Calculated properties

- oxygen vacancy with 2 incorporated hydrogen atoms near the interface of amorphous SiO$_2$ on amorphous InGaZnO$_4$, a-SiO$_2$ side of interface 1, d = 0.3 Å: HISS (remark: one site in one model; not checked against measurements) energy released on binding 2 free H atoms at constant charge +1 3.55 eV, energy released on binding 2 free H atoms at constant charge 0 5.32 eV, E$_{bind}$(2 H) referenced to free atoms, positive for binding, at E$_F$ = E$_C$ of a-InGaZnO$_4$ 6.04 eV
- an O vacancy with added 2 H near the interface of amorphous HfO2 on amorphous InGaZn4O7, 0.6 Å into the amorphous InGaZn4O7 from interface 1: hybrid DFT (HSE06) (remark: one site in one model; a nearby site is lower; a lower state of another sort isn't counted; includes a wider rearrangement of the stack; a lower structure may be missing; the passivant doesn't stay bonded at the defect; not checked against measurements) binding energy against dissociation into 2 free H atoms (positive = bound), at E$_F$ = E$_V$ of amorphous InGaZn$_4$O$_7$ 9.57 eV, total detachment energy of 2 H to free atoms, Fermi level at midgap of amorphous InGaZn$_4$O$_7$ 7.09 eV
- oxygen vacancy with 2 incorporated hydrogen atoms near the interface of amorphous Al$_2$O$_3$ on amorphous InGa$_3$Zn$_2$O$_8$, a-Al$_2$O$_3$ side of interface 2, d = 0.4 Å: HISS (remark: one site in one model; not checked against measurements) energy released on binding 2 free H atoms at constant charge +1 3.47 eV
- oxygen vacancy with 2 incorporated hydrogen atoms near the interface of amorphous Al$_2$O$_3$ on amorphous InGaZnO$_4$, a-Al$_2$O$_3$ side of interface 2, d = 0.4 Å: HISS (remark: one site in one model; not checked against measurements) energy released on binding 2 free H atoms at constant charge +1 3.68 eV, energy released on binding 2 free H atoms at constant charge 0 4.22 eV